Task: estimate the AMSET (on HSE06's bands) result for CaGe3Se4 (space group Pm).
Answer: electron mobility (μ_e) in the PD 53.6 cm² V⁻¹ s⁻¹ and hole mobility in the photodiode 201.5 cm² V⁻¹ s⁻¹

Q: What does r2SCAN+rVV10 give for Bi8Se7 (space group P-3m1)?
A: The E_form is -0.34 eV atom⁻¹.

Task: estimate the r2SCAN+rVV10 result for Ag2HgSiTe2Se2 (space group C2).
Answer: volume per atom 27.6 Å3/atom

Task: estimate the Meep, on r2SCAN result for Rh3Al2B2 (space group Cmmm).
Answer: extinction ratio of the wire-grid polariser at a wavelength of 365 nm 19.2 dB and 365 nm transmittance as a wire-grid polarizer 67 %

Q: What does r2SCAN with the coupling to phonons give for ThRhGa (space group P-62m)?
A: The Sommerfeld constant γ from r2SCAN is 5.86 mJ/(mol K²).

Task: estimate the r2SCAN meta-GGA result for Rh2ZnH2 (space group I4/mmm).
Answer: total magnetic moment per atom 0.00 μB per atom

Task: estimate the Boltzmann equation in r2SCAN+rVV10 result for Si2Te (space group Cmcm) (remark: without scattering by electrons).
Answer: lattice thermal conductivity anisotropy ratio κ_max/κ_min at 300 K (BTE, r2SCAN) 19.53, vdW-corrected r2SCAN phonon thermal conductivity κ_ph in the direction of poorest heat conduction at 300 K 1.30 W/mK and Tr(κ_L)/3 at 300 K from DFT (r2SCAN) and the Boltzmann transport equation 14.78 W/mK

Task: estimate the BSE on r2SCAN result for barium tetrafluoroborate (space group C2/m).
Answer: F K-edge XLD 1.66 Mb and BSE core-exciton binding energy of the first F K-edge peak -1.2 eV

Q: What does r2SCAN meta-GGA give for Hf3Ge (space group P42/n)?
A: The E_form is -0.52 eV atom⁻¹.

Q: What does an optimally tuned hybrid with spin-orbit coupling give for Ba3Sc4O9 (space group R-3m)?
A: The computed band gap is 5.59 eV.

Q: What does r2SCAN, Reuss's bound at 300 K give for Ba3SiO (space group Pnma)?
A: The Reuss bulk modulus K_R at 300 K (r2SCAN) is 38.6 GPa.

Q: What does r2SCAN meta-GGA give for Sr3La2Ge3O12 garnet?
A: The elastic shear modulus is 38.4 GPa and the E-modulus is 102 GPa.

Task: estimate the r2SCAN meta-GGA result for CsFe2As2 (space group I4/mmm).
Answer: E_form -0.41 eV atom⁻¹

Q: What does r2SCAN meta-GGA give for RbAg2PO4 (space group I-42m)?
A: The E_form is -1.62 eV atom⁻¹.

Q: What does anisotropic Eliashberg theory in r2SCAN give for Pr2NI (space group P63/mmc)?
A: The anisotropic Migdal–Eliashberg critical temperature T_c calculated with r²SCAN is 0.0 K.

Q: What does Slack's formula on r2SCAN+U's elastic constants give for HfV2O6 (space group C2/m)?
A: The lattice thermal conductivity at 300 K from the Slack model is 4.32 W/mK.